Calculated properties

At the BLYP level, LaIr2Al3 intermetallic (P6/mmm) shows a density of states within about 0.2 eV of the Fermi level of 0.596 states/eV per atom.
According to WC, Ru5Pt intermetallic (P-6m2) has a density of states within about 0.2 eV of the Fermi level of 0.923 states/eV per atom.